Calculated properties

| compound | space group | system | functional | result |
|---|---|---|---|---|
| CsCu2O2Tl | P-4, no. 81 | temperature: 300 | Boltzmann equation in r²SCAN+U | mean phonon Γ/ω at room temperature (r2SCAN+U BTE) 8.00 % |
| AlBMnO4 | Pnma, no. 62 | temperature: 300 | Boltzmann equation in r²SCAN+U | mean phonon Γ/ω at room temperature (r2SCAN+U BTE) 1.56 %; wave-like tunneling fraction of the lattice thermal conductivity at room temperature from the Boltzmann transport equation with r2SCAN+U 5.54 % |
| LiCrO2 (lithium chromium oxide) | Fd-3m, no. 227 | temperature: 300, grain: 20 | Boltzmann equation in r²SCAN+U | mean phonon Γ/ω at room temperature (r2SCAN+U BTE) 1.64 % |
| CuOTl | I-4m2, no. 119 | temperature: 300 | Boltzmann equation in r²SCAN+U | mean phonon Γ/ω at room temperature (r2SCAN+U BTE) 8.78 % |
| HfO50W24 | P3, no. 143 | temperature: 300, grain: 50 | Boltzmann equation in r²SCAN+U | mean phonon Γ/ω at room temperature (r2SCAN+U BTE) 0.58 %; wave-like tunneling fraction of the lattice thermal conductivity at room temperature from the Boltzmann transport equation with r2SCAN+U 3.57 % |
| Mg3VO4 | I4/mmm | temperature: 300 | Boltzmann equation in r²SCAN+U | mean phonon Γ/ω at room temperature (r2SCAN+U BTE) 0.66 %; wave-like tunneling fraction of the lattice thermal conductivity at room temperature from the Boltzmann transport equation with r2SCAN+U 1.25 % |
| K3Ni2O4 | Cmcm, no. 63 | temperature: 300 | Boltzmann equation in r²SCAN+U | mean phonon Γ/ω at room temperature (r2SCAN+U BTE) 2.63 %; wave-like tunneling fraction of the lattice thermal conductivity at room temperature from the Boltzmann transport equation with r2SCAN+U 12.89 % |
| B2MoO6Sc | R-3, no. 148 | temperature: 300 | Boltzmann equation in r²SCAN+U | mean phonon Γ/ω at room temperature (r2SCAN+U BTE) 0.73 %; wave-like tunneling fraction of the lattice thermal conductivity at room temperature from the Boltzmann transport equation with r2SCAN+U 1.31 % |
| MnO4Ti | Cmmm, no. 65 | temperature: 300 | Boltzmann equation in r²SCAN+U | mean phonon Γ/ω at room temperature (r2SCAN+U BTE) 1.75 %; wave-like tunneling fraction of the lattice thermal conductivity at room temperature from the Boltzmann transport equation with r2SCAN+U 1.56 % |
| B2CrO6Sc | R-3, no. 148 | temperature: 300 | Boltzmann equation in r²SCAN+U | mean phonon Γ/ω at room temperature (r2SCAN+U BTE) 0.69 %; wave-like tunneling fraction of the lattice thermal conductivity at room temperature from the Boltzmann transport equation with r2SCAN+U 1.25 % |
| NiSiO3 (nickel metasilicate) | R-3, no. 148 | temperature: 300, grain: 20 | Boltzmann equation in r²SCAN+U | mean phonon Γ/ω at room temperature (r2SCAN+U BTE) 0.91 %; wave-like tunneling fraction of the lattice thermal conductivity at room temperature from the Boltzmann transport equation with r2SCAN+U 1.76 % |
| AlCrO3 | R3c, no. 161 | temperature: 300 | Boltzmann equation in r²SCAN+U | mean phonon Γ/ω at room temperature (r2SCAN+U BTE) 0.64 %; wave-like tunneling fraction of the lattice thermal conductivity at room temperature from the Boltzmann transport equation with r2SCAN+U 0.95 % |
| AlB2FeO6 | R-3, no. 148 | temperature: 300 | Boltzmann equation in r²SCAN+U | mean phonon Γ/ω at room temperature (r2SCAN+U BTE) 0.78 %; wave-like tunneling fraction of the lattice thermal conductivity at room temperature from the Boltzmann transport equation with r2SCAN+U 1.44 % |
| VO | P63/mmc | temperature: 300 | Boltzmann equation in r²SCAN+U | mean phonon Γ/ω at room temperature (r2SCAN+U BTE) 0.69 %; wave-like tunneling fraction of the lattice thermal conductivity at room temperature from the Boltzmann transport equation with r2SCAN+U 0.20 % |
| Mg3NiO4 | Pm-3m, no. 221 | temperature: 300 | Boltzmann equation in r²SCAN+U | mean phonon Γ/ω at room temperature (r2SCAN+U BTE) 0.85 %; wave-like tunneling fraction of the lattice thermal conductivity at room temperature from the Boltzmann transport equation with r2SCAN+U 1.59 % |
| NiW2O6 | P42/mnm | temperature: 300 | Boltzmann equation in r²SCAN+U | mean phonon Γ/ω at room temperature (r2SCAN+U BTE) 1.91 %; wave-like tunneling fraction of the lattice thermal conductivity at room temperature from the Boltzmann transport equation with r2SCAN+U 3.82 % |
| K2NiO2 | I4/mmm, no. 139 | temperature: 300 | Boltzmann equation in r²SCAN+U | mean phonon Γ/ω at room temperature (r2SCAN+U BTE) 3.88 %; wave-like tunneling fraction of the lattice thermal conductivity at room temperature from the Boltzmann transport equation with r2SCAN+U 5.17 % |
| BCu3K4O5 | P21/m, no. 11 | temperature: 300 | Boltzmann equation in r²SCAN+U | mean phonon Γ/ω at room temperature (r2SCAN+U BTE) 7.76 %; wave-like tunneling fraction of the lattice thermal conductivity at room temperature from the Boltzmann transport equation with r2SCAN+U 59.83 % |
| F4Fe3O2 | P42/mnm, no. 136 | temperature: 300, grain: 50 | Boltzmann equation in r²SCAN+U | mean phonon Γ/ω at room temperature (r2SCAN+U BTE) 1.76 %; wave-like tunneling fraction of the lattice thermal conductivity at room temperature from the Boltzmann transport equation with r2SCAN+U 6.46 % |
| Zn4MnO5 | I-4m2 | temperature: 300 | Boltzmann equation in r²SCAN+U | mean phonon Γ/ω at room temperature (r2SCAN+U BTE) 0.92 %; wave-like tunneling fraction of the lattice thermal conductivity at room temperature from the Boltzmann transport equation with r2SCAN+U 1.60 % |
| BMoO4 | I41/amd, no. 141 | temperature: 300 | Boltzmann equation in r²SCAN+U | mean phonon Γ/ω at room temperature (r2SCAN+U BTE) 0.62 %; wave-like tunneling fraction of the lattice thermal conductivity at room temperature from the Boltzmann transport equation with r2SCAN+U 1.05 % |
| Cl12MnV5 | P-3m1, no. 164 | temperature: 300 | Boltzmann equation in r²SCAN+U+rVV10 | mean phonon Γ/ω at room temperature (r2SCAN+U BTE) 1.20 % |
| MnCl2 (manganese chloride) | Fd-3m, no. 227 | temperature: 300 | Boltzmann equation in r²SCAN+U+rVV10 | mean phonon Γ/ω at room temperature (r2SCAN+U BTE) 3.30 %; wave-like tunneling fraction of the lattice thermal conductivity at room temperature from the Boltzmann transport equation with r2SCAN+U 9.00 % |
| Ge2O6W | P42/mnm, no. 136 | temperature: 300 | Boltzmann equation in r²SCAN+U | mean phonon Γ/ω at room temperature (r2SCAN+U BTE) 1.35 %; wave-like tunneling fraction of the lattice thermal conductivity at room temperature from the Boltzmann transport equation with r2SCAN+U 3.51 % |